DFT results

formula & system & theory & remark & result \\
\hline
bare Cu(111) & dicarbonyl(cyclopentadienyl)(ethyl)ruthenium adsorbed on a full inhibitor layer of butanethiol (bound by BuSH → C4H9S* + ½ H2; 6.1 per nm²), less one molecule per cell,, 1.48 nm² cell & r2SCAN+rVV10 & - & shortest distance from the molecule's Ru to an inhibitor's H 3.27 angstrom; precursor Ru height above the top non-hydrogen atom of the undisturbed layer 2.4 angstrom; Q_Bader(adsorbate) -0.01 e \\
NH/TiN(111) (1 ML, adsorbed at the next-layer N sites) & reaction N-H* + Ru(dmbd)(CO)3 → N-Ru(CO)3(dmbd·H)* (Ru(dmbd)(CO)3 = tricarbonyl(2,3-dimethylbutadiene)ruthenium), supercell area of 0.93 nm² & r2SCAN+rVV10 & this method missed its lab check on barriers; a structure isn't fully relaxed; crowded by its periodic images; the path was followed in a higher electronic state & barrier height measured from the adsorbed state 2.12 eV; saddle-point energy relative to the isolated reactants 1.45 eV \\
W-terminated WC(0001), bare & reaction RuCp2 → C10H9Ru* + H* (by C-H scission; RuCp2 = bis(cyclopentadienyl)ruthenium), A = 0.88 nm², P = 10 Pa & transition-state theory on optB88-vdW//r2SCAN+rVV10 & r2SCAN+rVV10 missed its lab check on sticking probabilities; a lower, reacted state exists; the adsorbed molecule has a nearly broken bond; the saddle may be that of another motion & Ea(from adsorbed state, 250 °C) in the Arrhenius rate law 0.38 eV; log10 k_fwd (k_fwd in s⁻¹, adsorbed reactant) at 250 °C 9.3 \\
amorphous HfO2 film surface with an areal OH density of 6.7/nm² & reaction O-[C4H12NSi]* + MoO2Cl2 → O-MoO2Cl* + [C4H12NSi]Cl at a full inhibitor layer of bis(dimethylamino)dimethylsilane (bound by SiMe2(NMe2)2 + H* → SiC4H12N* + C2H7N; 1.7 per nm²), less one molecule per cell,, A = 1.19 nm², P = 10 Pa & transition-state theory on HSE06-D3(BJ)//r2SCAN+rVV10 & not checked against measurements; one patch of a glass that a learned potential made; with estimated vibrations & log10(r_net / s⁻¹) per site at 250 °C, competing reactions neglected -6.4; log10(r_net / s⁻¹) per site at 400 °C, competing reactions neglected -4.3; log10(r_net / s⁻¹) per site at 550 °C, competing reactions neglected -3.7 \\
clean ruthenium (0001) versus OH-terminated amorphous TiO2 (4.1 OH/nm²) & initial uptake of tris(acetylacetonato)ruthenium with no inhibitor, precursor gas at 10 Pa & transition-state theory on optB88-vdW//r2SCAN+rVV10 (no better than guessing on published processes) & r2SCAN+rVV10 missed its lab check on sticking probabilities; first steps on ideal surfaces, not a film's selectivity; one patch of a glass that a learned potential made; this approach missed its lab check on selectivity; uptake on Ru(0001) may be too high; uptake on TiO2 may be too high & lg of the substrate-to-substrate uptake rate ratio, Ru(0001) divided by TiO2, T = 250 °C 4.5; lg of the substrate-to-substrate uptake rate ratio, Ru(0001) divided by TiO2, T = 350 °C 5.1 \\
pristine W(110) & WCl5 adsorbed on a full inhibitor layer of aniline (bound by aniline → C6H6N* + ½ H2; 2.7 per nm²), less one molecule per cell,, supercell area of 1.48 nm² & transition-state theory on optB88-vdW//r2SCAN+rVV10 & not checked against measurements; with estimated vibrations & Arrhenius activation energy for molecular desorption (400 °C) 4.40 eV; log10(k_des/s⁻¹) for molecular desorption at 250 °C -24.9; log10(k_des/s⁻¹) for molecular desorption at 400 °C -15.4; log10(k_des/s⁻¹) for molecular desorption at 550 °C -9.4 \\
amorphous Al2O3 film surface with an areal OH density of 7.2/nm² & bis(acetylacetonato)dioxomolybdenum adsorbed on a full inhibitor layer of acetic acid (bound by AcOH + OH* → C2H3O2* + H2O; 5.4 per nm²), less one molecule per cell,, supercell area of 1.11 nm² & r2SCAN+rVV10 & not checked against measurements; one patch of a glass that a learned potential made; the reference layer relaxed to a lower form; the slab has a lower form & molecular ΔE_ads (negative for binding) -1.20 eV \\
model Ru native oxide: disordered RuO2 overlayer on Ru(0001), 3.8 OH per nm² & reaction C4H9S* + H2O → BuSH + OH* at a full inhibitor layer of butanethiol (bound by BuSH + OH* → C4H9S* + H2O; 3.8 per nm²), A = 1.57 nm², P = 10 Pa & transition-state theory on optB88-vdW//r2SCAN+rVV10 & r2SCAN+rVV10 missed its lab check on layers' densities and losses; a higher saddle may lie on the way; a structure isn't fully relaxed; its electronic state is in doubt; one patch of a glass that a learned potential made; the loss may only thin the layer & log10(r_net / s⁻¹) per site at 150 °C, competing reactions neglected -12.6; log10(r_net / s⁻¹) per site at 250 °C, competing reactions neglected -9.2; log10(r_net / s⁻¹) per site at 350 °C, competing reactions neglected -7.2; log10(r_net / s⁻¹) per site at 450 °C, competing reactions neglected -5.9 \\